DFT-r2SCAN run on B19 MoRh [Pmma] finished: net moment = 0.0 μB/atom
DFT-PBEsol run on hexagonal BaThN2 [P63/mmc] finished: density = 8.65 g/cm³
DFT-r2SCAN run on CoMn2O4 [I41/amd] finished: largest atomic moment = 3.29 μB, magnetisation = 0.78 T, lead of parallel spins over the best other order = -109 meV per magnetic atom; vs measured: CoMn2O4 (spinel): saturation moment per atom 0.014 μB (4 K)
DFT-r2SCAN run on triclinic Gd3CuO6 [P-1], temperature: 300 (remark: without scattering by spins) finished: lattice thermal conductivity in its best direction at 300 K by the Boltzmann equation in r2SCAN = 3.65 W/(m K), mean lattice thermal conductivity with one isotope of each element at 300 K by the Boltzmann equation in r2SCAN = 3.31 W/(m K), lattice thermal conductivity along a at 300 K by the Boltzmann equation in r2SCAN = 3.61 W/(m K), lattice thermal conductivity along b at 300 K by the Boltzmann equation in r2SCAN = 3.50 W/(m K), lattice thermal conductivity along c at 300 K by the Boltzmann equation in r2SCAN = 2.82 W/(m K)